Relaxed structures from a DFT study of an ordered monolayer of the phosphonic acid C11H25O3P (R-PO(OH)2 → RPO3H* + H*, R = undecyl, H* on a surface anion) on bare rutile SnO2(110)

They can include metastable forms, forms that only their symmetry keeps from distorting, and reference structures, such as a clean host or a free molecule. Many lattices were held, and may come from another functional. Learned potentials proposed many of the starting structures, and made any amorphous part.

A slab (22 C, 50 H, 38 O, 2 P and 16 Sn atoms), relaxed in rev-vdW-DF2 with the first 24 atoms held:
128
Lattice="5.2423 3.6658 0 -3.8451 5.4987 0 0 0 48" pbc="T T F"
O 0.697 4.582 1
O 3.318 6.415 1
Sn -0.614 3.666 2.164
Sn 2.007 5.498 2.164
O 0.594 1.937 2.285
O 3.216 3.77 2.285
O -1.823 5.394 2.286
O 0.799 7.226 2.286
Sn 2.619 1.833 2.57
Sn 5.24 3.666 2.57
O 0.697 4.582 3.616
O 3.318 6.415 3.616
O 2.619 1.833 4.556
O 5.24 3.666 4.556
Sn 0.696 4.582 5.634
Sn 3.317 6.415 5.634
O 0.139 2.589 5.745
O 2.76 4.421 5.745
O -1.367 4.743 5.744
O 1.254 6.576 5.744
Sn 1.308 0.917 5.898
Sn 3.93 2.749 5.898
O 2.619 1.833 7.166
O 5.24 3.666 7.166
O -1.914 2.753 7.772
O 0.685 4.58 7.774
Sn -0.616 3.665 9.122
Sn 2.01 5.502 9.078
O 0.569 1.984 9.209
Sn 5.232 3.67 9.25
O 3.178 3.812 9.174
O -1.798 5.349 9.211
O 0.833 7.186 9.176
Sn -1.219 7.329 9.252
O 0.71 4.609 10.437
O 3.308 6.39 10.451
O 5.178 3.671 11.307
O -1.191 7.324 11.322
O 0.165 2.607 12.437
O -1.396 4.742 12.416
Sn -1.901 2.749 12.548
Sn 0.675 4.62 12.503
Sn 1.282 0.903 12.589
O 1.276 6.588 12.641
Sn 3.909 2.752 12.675
O 2.734 4.444 12.674
O 5.234 3.664 13.942
O -1.284 7.284 13.986
O 0.401 4.618 14.538
O -1.498 2.834 14.622
H 2.003 2.188 14.737
H 5.07 3.59 15.008
P -0.277 3.516 15.393
H 3.096 5.477 15.691
O 0.749 2.463 15.83
O 4.702 3.298 16.322
H -1.76 5.081 16.317
O 2.729 4.975 16.49
C -1.112 4.308 16.77
H 1.799 2.658 16.976
H -1.803 3.552 17.183
P 3.611 3.869 17.195
H 0.378 5.722 17.471
O 2.542 2.814 17.672
C -0.253 4.912 17.878
H 0.434 4.155 18.299
H -0.197 1.62 18.407
H -1.891 6.147 18.499
C 4.276 4.558 18.724
C -1.17 5.458 18.968
H 2.665 5.966 19.095
H 4.815 3.741 19.238
H -1.768 4.631 19.397
H 0.261 6.926 19.638
C 3.253 5.22 19.66
H 2.529 4.462 20.011
C -0.447 6.2 20.084
H 1.849 2.161 20.372
H -0.561 2.952 20.498
H 0.168 5.495 20.678
C -1.323 2.236 20.864
C -1.424 6.94 20.989
H 2.356 7.367 21.173
H -2.169 6.225 21.39
H -0.765 1.482 21.454
H 3.842 2.883 21.751
C 2.931 6.636 21.774
C 3.081 2.181 22.147
H 2.184 5.918 22.163
H 1.537 3.676 22.372
H -0.886 4.401 22.561
H -0.207 6.96 22.778
C -1.649 3.699 22.948
C 2.08 2.947 23.006
H -3.188 5.201 23.203
H 1.309 2.246 23.381
H -1.096 2.969 23.572
H 3.498 4.369 23.807
C -2.643 4.465 23.826
C 2.723 3.673 24.183
H 1.829 7.432 24.202
H 1.182 5.174 24.412
H -1.215 5.877 24.638
H 3.262 2.939 24.814
C 1.725 4.444 25.044
C -1.998 5.188 25.01
H 0.341 1.229 25.239
H 0.954 3.748 25.427
H -1.47 4.451 25.647
H 3.156 5.859 25.823
C -2.996 5.97 25.866
C 2.382 5.173 26.215
H 1.45 8.952 26.215
H 0.839 6.691 26.471
H 2.283 1.845 26.73
H 2.924 4.438 26.84
C 1.487 1.156 27.075
C 1.391 5.952 27.076
H -0.022 2.688 27.321
H 0.646 5.28 27.532
H -1.849 5.894 27.698
C 0.495 1.932 27.943
H 1.897 6.495 27.891
H -0.293 1.243 28.3
H 1.941 3.321 28.804
C 1.163 2.614 29.136
H 0.437 3.177 29.744
H 1.647 1.873 29.794

A slab (22 C, 50 H, 38 O, 2 P and 16 Sn atoms), relaxed in rev-vdW-DF2 with the first 24 atoms held:
128
Lattice="5.2423 3.6658 0 -3.8451 5.4987 0 0 0 48" pbc="T T F"
O 0.697 4.582 1
O 3.318 6.415 1
Sn -0.614 3.666 2.164
Sn 2.007 5.498 2.164
O 0.594 1.937 2.285
O 3.216 3.77 2.285
O -1.823 5.394 2.286
O 0.799 7.226 2.286
Sn 2.619 1.833 2.57
Sn 5.24 3.666 2.57
O 0.697 4.582 3.616
O 3.318 6.415 3.616
O 2.619 1.833 4.556
O 5.24 3.666 4.556
Sn 0.696 4.582 5.634
Sn 3.317 6.415 5.634
O 0.139 2.589 5.745
O 2.76 4.421 5.745
O -1.367 4.743 5.744
O 1.254 6.576 5.744
Sn 1.308 0.917 5.898
Sn 3.93 2.749 5.898
O 2.619 1.833 7.166
O 5.24 3.666 7.166
O -1.922 2.755 7.78
O 0.689 4.584 7.78
Sn -0.615 3.668 9.126
Sn 2.006 5.501 9.1
Sn 2.619 1.835 9.244
O 0.565 1.985 9.191
Sn 5.237 3.671 9.242
O 3.183 3.814 9.186
O -1.795 5.353 9.199
O 0.829 7.188 9.198
O 0.71 4.592 10.46
O 3.311 6.399 10.459
O 2.62 1.849 11.306
O 5.219 3.688 11.3
O -1.396 4.765 12.443
O 0.141 2.599 12.476
Sn 1.295 0.936 12.619
Sn -1.925 2.763 12.554
Sn 3.93 2.759 12.599
Sn 0.675 4.602 12.553
O 1.264 6.575 12.602
O 2.741 4.442 12.666
O -1.184 7.296 13.934
O 1.422 9.12 13.93
O -1.675 2.88 14.619
O 0.405 4.497 14.592
H 2.713 2.211 14.852
H 4.849 3.69 14.862
P -0.548 3.617 15.467
H -1.91 5.502 15.82
O 3.732 3.155 15.894
H 2.851 5.596 15.96
O 0.234 2.56 16.232
C -1.501 4.748 16.513
H -2.361 4.171 16.898
O 2.642 5.255 16.876
H 1.245 2.848 17.177
P 3.226 3.803 17.175
H 0.281 5.702 17.301
C -0.722 5.409 17.657
H 0.1 0.8 17.934
O 2.06 3.022 17.853
H -1.232 6.344 17.933
C 4.515 3.92 18.42
H -0.318 3.496 18.572
H 1.018 8.384 18.603
C -0.587 4.514 18.891
H 1.32 5.419 19.294
H -1.573 4.427 19.393
H 3.589 5.557 19.494
C 4.105 4.611 19.728
C 0.467 5.025 19.876
H 0.821 1.808 20.037
H 3.375 3.983 20.269
H -0.436 6.961 20.336
H 0.873 4.178 20.455
C 0.067 1.249 20.624
H -3.289 5.802 20.928
C 0.007 6.095 20.866
H 1.921 7.068 21.114
H -0.84 2.981 21.546
H -0.802 5.683 21.504
C 1.172 6.549 21.746
C -0.308 2.064 21.864
H 1.648 2.963 22.084
H 1.691 5.651 22.136
H -1.032 1.497 22.482
H 0.283 8.354 22.561
C 0.897 2.456 22.722
C 0.797 7.444 22.924
H 1.396 1.545 23.1
H -2.502 4.703 23.117
H 0.016 4.268 23.512
H 0.062 6.917 23.564
C 2.015 7.833 23.761
C 0.538 3.369 23.894
H 2.467 4.334 24.071
H 2.535 6.912 24.089
H -0.192 2.855 24.551
H -0.231 0.446 24.668
C 1.748 3.801 24.724
C 1.697 8.692 24.984
H 2.283 2.905 25.091
H -1.597 5.946 25.108
H 0.856 5.595 25.546
H 0.991 8.149 25.643
C -2.294 5.405 25.777
C 1.386 4.694 25.911
H -1.763 4.482 26.074
H 3.311 5.664 26.107
H 0.663 4.162 26.561
H 0.747 1.691 26.742
C 2.59 5.12 26.749
C -2.581 6.255 27.013
H 3.126 4.22 27.109
H -1.653 6.524 27.544
H 1.652 6.879 27.583
H -3.229 5.715 27.725
C 2.214 5.998 27.944
H -1.125 3.383 28.137
H 1.517 5.439 28.596
C -1.818 2.791 28.758
H -1.255 1.929 29.151
H -2.117 3.417 29.613

A slab (22 C, 50 H, 38 O, 2 P and 16 Sn atoms), relaxed in rev-vdW-DF2 with the first 24 atoms held:
128
Lattice="5.2423 3.6658 0 -3.8451 5.4987 0 0 0 48" pbc="T T F"
O 0.697 4.582 1
O 3.318 6.415 1
Sn -0.614 3.666 2.164
Sn 2.007 5.498 2.164
O 0.594 1.937 2.285
O 3.216 3.77 2.285
O -1.823 5.394 2.286
O 0.799 7.226 2.286
Sn 2.619 1.833 2.57
Sn 5.24 3.666 2.57
O 0.697 4.582 3.616
O 3.318 6.415 3.616
O 2.619 1.833 4.556
O 5.24 3.666 4.556
Sn 0.696 4.582 5.634
Sn 3.317 6.415 5.634
O 0.139 2.589 5.745
O 2.76 4.421 5.745
O -1.367 4.743 5.744
O 1.254 6.576 5.744
Sn 1.308 0.917 5.898
Sn 3.93 2.749 5.898
O 2.619 1.833 7.166
O 5.24 3.666 7.166
O -1.927 2.76 7.779
O 0.685 4.587 7.78
Sn -0.619 3.67 9.126
Sn 2.004 5.503 9.099
Sn 2.615 1.838 9.243
O 0.561 1.986 9.183
Sn 5.234 3.673 9.243
O 3.181 3.817 9.175
O -1.797 5.355 9.203
O 0.825 7.189 9.204
O 0.713 4.585 10.459
O 3.311 6.396 10.461
O 2.603 1.87 11.302
O 5.205 3.701 11.301
O -1.401 4.776 12.415
O 0.127 2.606 12.504
Sn 0.667 4.609 12.55
Sn 1.289 0.945 12.618
Sn -1.938 2.779 12.555
Sn 3.919 2.768 12.602
O 1.253 6.583 12.586
O 2.735 4.455 12.689
O -1.185 7.288 13.93
O 1.43 9.112 13.933
O -1.733 2.961 14.628
O 0.374 4.527 14.588
H 2.673 2.259 14.828
H 4.832 3.773 14.833
P -0.543 3.607 15.46
O 3.609 3.239 15.831
H 2.726 5.672 15.964
O 0.25 2.478 16.108
H -2.443 4.619 16.448
H -1.065 5.729 16.408
C -1.366 4.701 16.672
O 2.528 5.313 16.874
H 1.2 2.789 17.108
P 3.115 3.853 17.131
H -0.003 0.843 17.846
O 1.972 3.035 17.81
C -1.081 4.419 18.166
H -0.524 3.476 18.279
C 4.43 3.945 18.341
H 0.603 5.768 18.262
H 0.938 8.404 18.471
H -2.041 4.263 18.691
H -0.923 6.467 18.835
C -0.308 5.549 18.85
H 3.586 5.545 19.548
C 4.086 4.572 19.697
H 0.811 1.753 19.951
H 3.37 3.927 20.239
H 0.745 4.325 20.288
C 0.088 5.217 20.288
H 1.682 6.676 20.402
C 0.119 1.103 20.521
H -3.211 5.627 20.629
H -0.815 4.938 20.868
C 0.795 6.374 20.994
H 0.123 7.255 21.012
H -0.655 2.661 21.81
C -0.108 1.704 21.905
H 1.841 2.625 22.05
H 1.92 5.178 22.403
C 1.233 6.046 22.421
H -2.466 3.893 22.536
H 4.484 4.701 22.503
C 1.206 1.941 22.65
H -2.079 6.487 22.716
H 0.349 5.724 23.008
C 1.91 7.215 23.136
H 1.21 8.071 23.18
H 0.459 3.468 23.987
C 1.028 2.521 24.05
H 2.963 3.48 24.172
H 3.087 6.021 24.503
C 2.381 6.873 24.55
H 0.407 1.831 24.656
H -1.35 4.753 24.664
C 2.352 2.775 24.771
H -0.914 7.331 24.82
H 1.516 6.52 25.146
C -2.195 4.377 25.275
H -2.912 5.216 25.352
H 1.578 4.268 26.126
C 2.171 3.336 26.18
H 4.069 4.36 26.322
H -0.965 3.178 26.583
C -1.684 4.014 26.669
H 1.568 2.626 26.78
H -0.187 5.595 26.806
C 3.484 3.622 26.906
H 0.254 8.2 26.939
H -2.527 3.629 27.275
C -1.026 5.186 27.395
H -1.746 6.005 27.558
C 3.283 4.148 28.327
H 2.629 5.04 28.293
H -0.629 4.887 28.378
H -0.105 1.62 28.471
H 2.736 3.391 28.919
C 4.596 4.501 29.025
H 1.414 9.121 29.09
H -0.815 1.205 30.048

A slab (22 C, 50 H, 54 O, 2 P and 24 Sn atoms), relaxed in rev-vdW-DF2 with the first 36 atoms held:
152
Lattice="-9.0874 1.8329 0 1.2239 -7.3316 0 0 0 48" pbc="T T F"
O -0.701 -4.583 1
O -7.167 -0.917 1
O -4.546 0.916 1
Sn -2.011 -5.499 2.164
Sn 0.61 -3.666 2.164
Sn -5.856 0 2.164
O -5.841 -5.604 2.286
O -3.22 -3.771 2.286
O -7.269 -3.562 2.285
O -0.599 -1.938 2.286
O -4.648 -1.729 2.285
O -2.027 0.104 2.285
Sn -5.245 -3.666 2.57
Sn -2.623 -1.833 2.57
Sn -0.002 0 2.57
O -0.701 -4.583 3.616
O -7.167 -0.917 3.616
O -4.546 0.916 3.616
O -5.245 -3.666 4.556
O -2.624 -1.833 4.556
O -0.003 0 4.556
Sn -0.701 -4.582 5.634
Sn -7.167 -0.917 5.634
Sn -4.546 0.916 5.634
O -1.258 -6.576 5.745
O -2.765 -4.422 5.744
O -7.725 -2.91 5.745
O -0.144 -2.589 5.744
O -5.103 -1.077 5.745
O -6.61 1.077 5.744
Sn -6.555 -4.582 5.898
Sn -3.934 -2.749 5.898
Sn -1.313 -0.916 5.898
O -5.245 -3.666 7.166
O -2.623 -1.833 7.166
O -0.002 0 7.166
O -0.702 -4.582 7.776
O -7.16 -0.928 7.777
O -4.536 0.91 7.774
Sn -2.006 -5.498 9.111
Sn 0.611 -3.669 9.106
Sn -5.853 -0.005 9.094
O -5.805 -5.652 9.167
O -3.189 -3.814 9.2
Sn -5.245 -3.675 9.248
O -7.297 -3.518 9.188
O -0.563 -1.984 9.168
Sn -2.615 -1.833 9.242
O -4.676 -1.691 9.223
O -2.053 0.149 9.189
Sn -9.084 1.83 9.252
O -3.34 -6.409 10.44
O -0.688 -4.579 10.456
O -7.173 -0.902 10.461
O -5.275 -3.695 11.314
O -2.578 -1.833 11.298
O -9.034 1.779 11.3
O -1.245 -6.609 12.445
O -2.749 -4.426 12.473
Sn -3.928 -2.747 12.549
O -5.091 -1.066 12.534
Sn -7.155 -0.936 12.54
Sn -4.518 0.909 12.515
Sn -0.679 -4.625 12.552
O -7.712 -2.927 12.56
O -0.129 -2.637 12.642
Sn -1.273 -0.927 12.65
Sn -6.559 -4.617 12.683
O -6.571 1.052 12.683
O -2.681 -1.805 13.946
O -5.214 -3.611 13.961
O -0.015 -0.001 13.968
O -3.08 -6.24 14.616
O -0.904 -4.806 14.629
O -7.081 -1.099 14.598
H -4.618 -3.93 14.717
H -2.559 -2.46 14.712
H -8.776 1.16 15.04
P -2.252 -5.097 15.362
O -3.115 -3.846 15.521
H -5.389 0.56 15.651
P -7.348 -0.418 15.943
O -8.559 0.541 15.956
H -1.684 -0.018 16.397
O -6.043 0.342 16.401
H -3.361 -0.573 16.507
H -5.934 -2.874 16.555
H 0.632 -4.137 16.723
C -1.878 -5.804 16.979
C -2.61 0.075 16.991
C -7.651 -1.686 17.162
H -1.149 -5.128 17.458
C -6.423 -2.542 17.488
H -2.812 -5.709 17.561
H -7.499 -4.396 17.729
H -1.203 -2.142 17.846
H -5.053 -4.929 17.9
H -5.679 -1.929 18.03
H -8.056 -1.204 18.069
H -2.904 -2.493 18.16
C -6.816 -3.759 18.324
C -2.361 -0.41 18.423
C -2.041 -1.903 18.527
C -5.628 -4.599 18.783
H -1.532 0.173 18.867
H -3.25 -0.187 19.043
H -8.001 0.92 18.979
H -7.394 -3.424 19.209
H -5.586 0.267 19.154
H -0.597 -4.113 19.443
H -4.944 -3.975 19.391
C -6.069 -5.819 19.591
H -2.301 -4.389 19.815
C -1.691 -2.316 19.959
C -6.14 0.62 20.045
C -1.411 -3.809 20.131
H -0.809 -1.739 20.297
H -7.313 -1.187 20.285
H -4.883 -1.827 20.43
H -6.646 -5.484 20.477
H -4.197 -6.113 20.638
H -2.515 -2.022 20.635
C -6.593 -0.583 20.873
H 0.094 -5.976 21
H -1.612 -6.281 21.328
C -5.436 -1.474 21.322
C -1.025 -4.212 21.556
H -6.604 -3.28 21.581
C -0.735 -5.707 21.685
H -4.173 -3.915 21.658
H -7.152 -0.23 21.761
H -0.136 -3.633 21.874
H -4.715 -0.867 21.905
C -5.87 -2.68 22.155
H -1.836 -3.93 22.253
H -0.444 -0.544 22.481
C -4.7 -3.573 22.568
H -2.141 -0.901 22.798
H -5.851 -5.404 22.858
C -0.379 -6.162 23.1
H -3.966 -2.969 23.135
H -6.405 -2.329 23.06
C -1.277 -0.323 23.176
C -5.12 -4.783 23.402
H 0.486 -5.578 23.47
H -4.257 -5.423 23.653
H -1.219 -5.932 23.785
H -5.591 -4.469 24.348
H -0.677 -1.877 24.591
C -0.914 -0.801 24.58
H -0.035 -0.26 24.968
H -1.745 -0.633 25.284

A slab (22 C, 50 H, 54 O, 2 P and 24 Sn atoms), relaxed in rev-vdW-DF2 with the first 36 atoms held:
152
Lattice="7.8635 5.4987 0 -3.8451 5.4987 0 0 0 48" pbc="T T F"
O 0.697 4.582 1
O 3.318 6.415 1
O 5.939 8.248 1
Sn -0.614 3.666 2.164
Sn 2.007 5.498 2.164
Sn 4.628 7.331 2.164
O 0.594 1.937 2.285
O 3.216 3.77 2.285
O -1.823 5.394 2.286
O 5.837 5.603 2.285
O 0.799 7.226 2.286
O 3.42 9.059 2.286
Sn 2.619 1.833 2.57
Sn 5.24 3.666 2.57
Sn 7.861 5.499 2.57
O 0.697 4.582 3.616
O 3.318 6.415 3.616
O 5.939 8.248 3.616
O 2.619 1.833 4.556
O 5.24 3.666 4.556
O 7.861 5.499 4.556
Sn 0.696 4.582 5.634
Sn 3.317 6.415 5.634
Sn 5.939 8.248 5.634
O 0.139 2.589 5.745
O 2.76 4.421 5.745
O -1.367 4.743 5.744
O 5.381 6.254 5.745
O 1.254 6.576 5.744
O 3.875 8.409 5.744
Sn 1.308 0.917 5.898
Sn 3.929 2.749 5.898
Sn 6.551 4.582 5.898
O 2.619 1.833 7.166
O 5.24 3.666 7.166
O 7.861 5.499 7.166
O -1.923 2.748 7.775
O 0.694 4.577 7.773
O 3.322 6.415 7.776
Sn -0.615 3.664 9.107
Sn 2.011 5.5 9.092
Sn 4.626 7.329 9.108
O 0.569 1.979 9.216
O 3.185 3.816 9.181
O -1.792 5.353 9.21
Sn 7.855 5.493 9.244
O 5.8 5.645 9.178
O 0.834 7.181 9.171
Sn -1.217 7.334 9.246
O 3.448 9.009 9.174
Sn 1.396 9.162 9.255
O 0.707 4.603 10.44
O 5.93 8.243 10.441
O 3.307 6.409 10.472
O -1.166 7.352 11.311
O 1.396 9.143 11.307
O 3.975 10.959 11.296
O 0.151 2.587 12.408
Sn 1.299 0.915 12.524
Sn -1.906 2.724 12.527
Sn 0.692 4.567 12.511
O -1.373 4.737 12.465
O 5.399 6.247 12.55
Sn 3.341 6.396 12.562
O 3.908 8.388 12.585
O 2.743 4.412 12.656
O 1.271 6.536 12.693
Sn 0.119 8.25 12.688
Sn 2.695 10.042 12.681
O -0.001 0.077 13.939
O 2.538 1.837 13.955
O 1.413 9.14 13.985
O -1.66 2.84 14.602
O 0.406 4.417 14.61
O 3.557 6.472 14.629
H -3.239 5.245 14.696
H -1.191 6.677 14.707
H 1.716 8.434 15.122
P -0.951 4.013 15.342
O -1.852 5.235 15.503
H 1.472 4.942 15.639
P 2.853 6.626 15.976
O 1.882 7.839 16.024
H 1.375 2.55 16.119
O 2.086 5.31 16.367
H 5.721 5.674 16.5
H 0.282 1.389 16.868
C 0.707 2.401 16.983
C -0.41 3.454 16.963
H 4.55 7.786 17.116
C 4.055 6.815 17.288
H 4.55 4.698 17.399
C 5.074 5.672 17.396
H -0.573 7.01 17.435
H -1.308 3.12 17.511
H -0.072 4.379 17.463
H 3.78 10.167 17.964
H 3.471 6.915 18.222
C 1.537 2.504 18.263
H 1.973 3.519 18.313
H -1.628 5.954 18.384
C -1.188 6.969 18.354
C 5.918 5.804 18.666
H 6.436 6.781 18.672
H 1.327 5.947 18.836
C 3.107 10.191 18.845
H 2.59 9.211 18.863
H 0.877 2.409 19.148
H -2.202 3.739 19.481
H 5.247 5.818 19.547
H 0.236 8.151 19.472
C -0.288 7.18 19.572
C 0.735 6.063 19.764
H 0.2 5.102 19.9
H 0.429 0.35 20.088
C 3.934 10.368 20.12
H 3.231 4.975 20.184
C 4.97 9.269 20.345
H 4.467 8.282 20.369
H -0.911 7.265 20.484
H 2.239 7.224 20.808
H -0.326 2.914 20.916
C 1.681 6.276 20.945
H 3.255 10.413 20.993
C 2.665 5.122 21.125
H 2.099 4.183 21.276
H 5.144 3.974 21.483
C -2.079 3.954 21.627
H -1.614 4.959 21.623
C -0.992 2.895 21.801
H 6.409 7.387 21.807
H 1.09 6.406 21.874
H 4.231 6.239 22.122
H 1.594 2.058 22.287
C 3.648 5.309 22.28
C 4.606 4.128 22.437
H 5.104 9.434 22.501
H 4.019 3.206 22.599
C -0.147 3.073 23.062
H 0.307 4.084 23.059
H 0.501 1.015 23.198
C 0.957 2.022 23.192
H 3.087 5.46 23.223
H 6.22 5.211 23.433
C 5.611 4.302 23.574
H 2.455 8.943 23.641
H -0.8 3.034 23.955
C 1.824 2.202 24.436
H 2.304 3.195 24.445
H 5.098 4.396 24.546
H -1.223 6.943 24.488
H 1.221 2.118 25.355

A slab (22 C, 50 H, 54 O, 2 P and 24 Sn atoms), relaxed in rev-vdW-DF2 with the first 36 atoms held:
152
Lattice="-9.0874 1.8329 0 1.2239 -7.3316 0 0 0 48" pbc="T T F"
O -0.701 -4.583 1
O -7.167 -0.917 1
O -4.546 0.916 1
Sn -2.011 -5.499 2.164
Sn 0.61 -3.666 2.164
Sn -5.856 0 2.164
O -5.841 -5.604 2.286
O -3.22 -3.771 2.286
O -7.269 -3.562 2.285
O -0.599 -1.938 2.286
O -4.648 -1.729 2.285
O -2.027 0.104 2.285
Sn -5.245 -3.666 2.57
Sn -2.623 -1.833 2.57
Sn -0.002 0 2.57
O -0.701 -4.583 3.616
O -7.167 -0.917 3.616
O -4.546 0.916 3.616
O -5.245 -3.666 4.556
O -2.624 -1.833 4.556
O -0.003 0 4.556
Sn -0.701 -4.582 5.634
Sn -7.167 -0.917 5.634
Sn -4.546 0.916 5.634
O -1.258 -6.576 5.745
O -2.765 -4.422 5.744
O -7.725 -2.91 5.745
O -0.144 -2.589 5.744
O -5.103 -1.077 5.745
O -6.61 1.077 5.744
Sn -6.555 -4.582 5.898
Sn -3.934 -2.749 5.898
Sn -1.313 -0.916 5.898
O -5.245 -3.666 7.166
O -2.623 -1.833 7.166
O -0.002 0 7.166
O -0.695 -4.589 7.776
O -7.17 -0.918 7.775
O -4.533 0.909 7.778
Sn -2.007 -5.502 9.11
Sn 0.611 -3.667 9.111
Sn -5.852 -0.001 9.096
O -5.806 -5.651 9.166
Sn -7.857 -5.498 9.244
O -3.184 -3.819 9.167
Sn -5.239 -3.67 9.247
O -7.296 -3.516 9.19
O -0.568 -1.98 9.202
Sn -2.625 -1.841 9.245
O -4.678 -1.686 9.184
O -2.053 0.142 9.223
O -0.71 -4.577 10.45
O -7.153 -0.904 10.45
O -3.336 -6.407 10.465
O -5.197 -3.72 11.293
O -2.663 -1.852 11.306
O -9.031 1.821 11.305
O -1.236 -6.572 12.498
Sn -0.674 -4.597 12.542
O -7.705 -2.938 12.454
O -0.134 -2.596 12.468
Sn -7.155 -0.951 12.53
Sn -1.311 -0.921 12.549
Sn -4.52 0.895 12.549
O -2.728 -4.447 12.64
O -5.101 -1.09 12.594
Sn -6.514 -4.591 12.65
Sn -3.937 -2.785 12.668
O -6.586 1.032 12.7
O -2.602 -1.786 13.95
O -5.259 -3.653 13.953
O -0.062 0.012 13.955
O -0.43 -4.461 14.616
O -7.435 -1.056 14.625
O -4.3 0.793 14.607
H -2.025 -2.116 14.72
H 0.059 -0.628 14.722
H -4.794 -4.272 15.001
P 0.306 -3.309 15.372
O -0.582 -2.082 15.569
H -6.445 -0.351 15.7
P -3.689 -6.124 15.949
O -4.382 -4.745 15.927
H -7.391 -4.01 16.219
H -6.261 -2.661 16.205
O -5.911 0.089 16.443
H -2.257 -0.171 16.495
C -7.05 -3.138 16.806
H -1.852 -5.103 16.875
C -8.204 -2.139 16.955
C -2.426 -5.987 17.201
H -3.989 -1.63 17.442
C -2.724 0.149 17.442
H 0.013 -4.406 17.475
H -7.882 -1.263 17.547
H -7.407 -5.545 17.942
H -5.382 -3.859 17.911
H -1.626 -2.307 18.048
H -0.675 -6.816 18.077
H -2.949 -5.703 18.13
C -6.433 -3.618 18.128
C -3.377 -1.044 18.152
C -7.068 -4.868 18.751
C -2.334 -1.945 18.818
H -3.532 -3.741 18.874
H -6.412 -2.788 18.861
H -4.079 -0.672 18.925
H -5.21 -5.912 19.007
H -7.971 -4.607 19.338
H -1.145 -4.351 19.5
H -1.734 -1.335 19.521
H -8.356 -0.181 19.48
C -6.078 -5.632 19.634
C -2.933 -3.131 19.573
H -3.048 -5.84 20.269
C -1.882 -4.008 20.254
H -3.649 -2.76 20.333
H -6.026 -0.685 20.282
C -7.876 0.432 20.266
H -5.684 -4.965 20.425
H -7.882 -2.296 20.824
H -0.647 -6.397 20.87
C -2.46 -5.225 20.977
H -1.305 -3.397 20.974
C -6.831 -0.413 20.995
H -8.684 0.704 20.972
C -1.392 -6.097 21.636
H -5.546 -2.796 21.635
C -7.403 -1.688 21.616
H -3.721 -0.625 21.566
H -3.182 -4.886 21.745
H -6.347 0.195 21.783
H -7.403 -4.417 22.132
H -1.343 -1.165 22.181
C -6.36 -2.538 22.342
H -8.212 -1.419 22.323
C -3.167 -0.021 22.311
H -0.836 -5.493 22.377
C -6.934 -3.824 22.938
H -3.171 -2.776 22.882
H -5.079 -4.97 22.981
C -2.082 -0.887 22.955
H -5.887 -1.938 23.142
H -3.911 0.269 23.08
H -7.752 -3.564 23.637
C -2.629 -2.153 23.612
C -5.894 -4.677 23.663
H -1.529 -0.287 23.701
H -1.822 -2.768 24.044
H -6.339 -5.6 24.067
H -3.334 -1.909 24.424
H -5.44 -4.125 24.502

A slab (11 C, 25 H, 35 O, 1 P and 16 Sn atoms), relaxed in rev-vdW-DF2 with the first 24 atoms held:
88
Lattice="-6.4663 3.6658 0 -5.2423 -3.6658 0 0 0 48" pbc="T T F"
O -7.167 -0.917 1
O -4.546 0.916 1
Sn -5.856 0 2.164
Sn -3.235 1.833 2.164
O -4.648 -1.729 2.285
O -9.686 -0.105 2.286
O -2.027 0.104 2.285
O -7.065 1.728 2.286
Sn -2.623 -1.833 2.57
Sn -0.002 0 2.57
O -7.167 -0.917 3.616
O -4.546 0.916 3.616
O -2.624 -1.833 4.556
O -0.003 0 4.556
Sn -7.167 -0.917 5.634
Sn -4.546 0.916 5.634
O -5.103 -1.077 5.745
O -9.231 -0.756 5.744
O -2.482 0.756 5.745
O -6.61 1.077 5.744
Sn -3.934 -2.749 5.898
Sn -1.313 -0.916 5.898
O -2.623 -1.833 7.166
O -0.002 0 7.166
O -7.172 -0.915 7.78
O -4.544 0.921 7.779
Sn -5.854 -0.002 9.101
Sn -3.236 1.834 9.124
Sn -2.62 -1.829 9.242
O -4.675 -1.688 9.2
O -9.656 -0.147 9.203
Sn -0.006 -0.001 9.242
O -2.058 0.151 9.171
O -7.033 1.684 9.193
O -7.149 -0.915 10.459
O -4.551 0.899 10.462
O -2.61 -1.806 11.301
O -0.032 0.002 11.302
O -9.24 -0.744 12.424
Sn -7.175 -0.927 12.548
O -2.464 0.731 12.502
Sn -3.945 -2.731 12.557
O -5.118 -1.054 12.616
Sn -4.531 0.92 12.558
O -6.598 1.065 12.634
Sn -7.765 2.733 12.659
O -5.231 -3.609 13.963
O -2.679 -1.823 13.958
O -7.437 -1.031 14.591
O -4.341 1.133 14.611
H -11.097 -0.251 14.732
H -9.057 1.185 14.733
P -8.769 -1.403 15.338
O -9.642 -0.158 15.553
H -1.766 0.128 15.787
H -3.138 -0.587 16.642
C -2.334 0.165 16.732
H -6.857 1.853 16.842
C -2.96 1.559 16.896
H -7.46 -1.386 17.281
H -3.805 1.549 17.602
C -7.337 2.04 17.825
H -5.773 -3.156 17.862
C -1.389 -0.188 17.881
H -8.19 1.336 17.886
H -5.47 -0.001 17.985
H -5.46 2.416 18.821
H -1.899 -0.024 18.85
C -6.331 1.744 18.94
C -5.86 0.291 18.982
H -3.933 -1.705 19.052
H -6.73 -0.368 19.17
H -3.922 0.675 19.878
H -6.78 2.008 19.917
C -4.795 0.013 20.044
C -4.337 -1.446 20.052
H -8.886 0.229 20.054
H -5.218 -2.1 20.199
H -2.418 -1.1 20.997
H -5.191 0.28 21.042
C -3.29 -1.772 21.117
C -9.288 0.439 21.064
H -10.162 -0.227 21.184
H -7.895 -0.946 22.027
H -7.352 0.749 22.021
H -3.706 -1.555 22.121
C -8.236 0.098 22.117
H -8.636 0.233 23.135
